- LiTaRuSi (space group F-43m): PET-OMat-S (machine-learned potential) ΔH_f -0.50 eV per atom